Calculated properties

When a surface Ru atom (bonded to H and 9 Ru; 1.2 Å below the adsorbate-free surface's top heavy atom; one of 2 alike) beside reacted AsH3 (split into As (on Ru) and 3 × H (on Ru)) on Ru(0001) surface with a 1/4 ML p(2×2) oxygen adlayer in hcp hollow sites (adsorbate coverage of 0.99 per nm²) is calculated with PBEsol ΔSCF on r2SCAN+rVV10 geometries (remark: its lab check passed, but had no case like this; other products may be lower), the core-level Ru 3d5/2 binding energy (from the Fermi level, calibrated to one measured line) is 279.55 eV and the core-level Ru 3d5/2 binding-energy shift (relative to the substrate's own line) is -0.44 eV. We ran r2SCAN ΔSCF on r2SCAN+rVV10 geometries on a surface Ru atom (bonded to 6 Al and 4 Ru, and to F of the adsorbate; level with the adsorbate-free surface's top heavy atom) beside reacted CF (split into C (on Al and Ru) and F (on Al and Ru)) on pristine RuAl (110) facet (adsorbate coverage of 1.00 per nm²) (remark: its lab check passed, but had no case like this; its calibration, in a metal, may not carry over; other products may be lower) and found that its core-level Ru 3d5/2 binding energy (from the Fermi level, calibrated to one measured line) is 278.51 eV.